First-principles data

cadmium chloride [R-3m, #166], +2% biaxial strain in the (0001) plane by PBE+D3(BJ) (remark: doubtful) -> birefringence n_∥ − n_⊥ relative to the optic axis -0.186
thallium bromide [Pm-3m, #221], on the lattice of TlCl by DFT-PBEsol -> birefringence n_∥ − n_⊥ relative to the optic axis 0.000